orthorhombic Hf0.5Zr0.5O2(100) on amorphous SiO2, added Al atom (bonded to 4 O at 1.75 to 1.85 Å; 0.9 Å into the orthorhombic Hf0.5Zr0.5O2 from the interface) at an O vacancy with 2 Al in place of Zr and Hf beside it (charge 0; 1.2 Å into the orthorhombic Hf0.5Zr0.5O2 from the interface) in a stack by HSE06 ΔSCF (remark: atoms' shifts narrowly missed their lab check; one small model of the interface; the alloy is an ordered stand-in) → core-level Al 2p binding energy (from the valence band maximum of orthorhombic Hf0.5Zr0.5O2, calibrated to one measured line) 71.79 eV
bilayer of a-HfO$_{2}$ on top of a-InGaZn$_{4}$O$_{7}$, added Al atom (bonded to 4 O at 1.74 to 1.82 Å; 2.3 Å into the amorphous InGaZn4O7 from the interface) at Al on Zn's site with added H (charge +2; 3.6 Å into the amorphous InGaZn4O7 from the interface) in a stack by PBEsol ΔSCF on HSE06 geometries (remark: atoms' shifts narrowly missed their lab check; one small model of the interface) → Al 2p core level to amorphous InGaZn$_{4}$O$_{7}$ VBM energy separation (calibrated to one measured peak) 72.92 eV
W(110)/a-Al$_{2}$O$_{3}$/W(110) stack with 6.2 extra O atoms per nm², Al atom (bonded to 3 O at 1.73 to 1.78 Å and 1 N at 1.84 Å; bonded to the added N; 3.0 Å into the amorphous Al2O3 from the electrode's outer plane) at N on O's site (1.2 Å outside the electrode's outer plane) in a stack by LAK ΔSCF on r²SCAN geometries (remark: atoms' shifts narrowly missed their lab check; one small model of the interface; the stack has a lower, rebuilt form; the oxide's binding energies are probably too high) → Al 2p BE (vs. E$_{F}$, calibrated to one measured line) 74.36 eV
non-crystalline Al$_{2}$O$_{3}$ confined between the (001) faces of two TaN electrodes, Al atom (bonded to 5 O at 1.76 to 2.12 Å; 5.0 Å into the amorphous Al2O3 from the electrode's outer plane) in a stack by PBEsol ΔSCF on r²SCAN geometries (remark: atoms' shifts narrowly missed their lab check; one small model of the interface; the stack has a lower, rebuilt form; the oxide's binding energies are probably too high) → Al 2p BE (vs. E$_{F}$, calibrated to one measured line) 76.26 eV
monoclinic HfO$_{2}$(001) film with TaN(001) top and bottom electrodes, added Al atom (bonded to 1 O at 1.81 Å and 3 N at 1.84 to 1.93 Å; 0.3 Å outside the electrode's outer plane) at Al on Ta's site (0.3 Å outside the electrode's outer plane) in a stack by PBEsol ΔSCF on r²SCAN geometries (remark: atoms' shifts narrowly missed their lab check; one small model of the interface; the stack has a lower, rebuilt form; includes a wider rearrangement of the stack; the oxide's binding energies are probably too high) → Al 2p BE (vs. E$_{F}$, calibrated to one measured line) 74.21 eV
monoclinic HfO$_{2}$(001) film with Ti$_{3}$AlC(001) top and bottom electrodes, Al atom (bonded to 8 Ti at 2.63 to 2.84 Å and 1 Nb at 2.65 Å; bonded to the added Nb; 0.3 Å into the electrode from the electrode's outer plane) at Nb on Hf's site (2.2 Å into the monoclinic HfO2(001) from the electrode's outer plane) in a stack by LAK ΔSCF on r²SCAN geometries (remark: atoms' shifts narrowly missed their lab check; one small model of the interface; the stack's own moments are left out) → Al 2p BE (vs. E$_{F}$, calibrated to one measured line) 71.30 eV